Computed values

r2SCAN+rVV10 gives trigonal Ca2YS3 (space group P-3m1, No. 164) an E_f of -2.42 eV atom⁻¹.
r2SCAN+U gives 2H delafossite silver cobalt oxide an E_f of -0.94 eV atom⁻¹.
r²SCAN predicts that tetragonal zirconium silicon sulfide (ZrSiS) (space group P4/nmm, No. 129) has an E_f of -1.36 eV atom⁻¹.
r2SCAN+rVV10 gives tetragonal TlSn2Sb (space group P4/mmm, No. 123) an E_f of 0.16 eV atom⁻¹.
rev-vdW-DF2 predicts that rhombohedral CaZr2O2N2 (space group R-3m, No. 166) has an E_f of -2.55 eV atom⁻¹.
r²SCAN predicts that orthorhombic MoTc4Si3 (space group Cmcm, No. 63) has an E_f of -0.40 eV atom⁻¹.
r²SCAN gives Sc2O3 (space group Pbcn) an E_f of -3.80 eV atom⁻¹. Experimentally, Sc2O3 (cubic, Ia-3) has a formation enthalpy of -3.957 eV/atom.
r²SCAN gives trigonal ordered CdTe0.75S0.25 (space group P3m1, No. 156) an E_f of -0.59 eV atom⁻¹.
r²SCAN predicts that hexagonal Ti2BS (space group P63/mmc, No. 194) has an E_f of -1.22 eV atom⁻¹.
r2SCAN+rVV10 predicts that orthorhombic ordered Cd0.5Zn0.5Sb2 (space group P212121, No. 19) has an E_f of -0.03 eV atom⁻¹.
vdW-DF-cx predicts that ScSbS3 (space group R3m) has an E_f of -1.11 eV atom⁻¹.
r2SCAN+rVV10 predicts that tetragonal Ac2SnO (space group P4/nmm, No. 129) has an E_f of -2.03 eV atom⁻¹.
r²SCAN predicts that rhombohedral TbIn3F6 (space group R3, No. 146) has an E_f of -2.76 eV atom⁻¹.
r²SCAN gives Li3Cu2Zn4 (space group P-3m1) an E_f of -0.17 eV atom⁻¹.
r²SCAN gives orthorhombic SrLaRu2O6 (space group Pmn21, No. 31) an E_f of -2.23 eV atom⁻¹.
r²SCAN gives cubic PbPt6O8 (space group Pm-3, No. 200) an E_f of -0.60 eV atom⁻¹.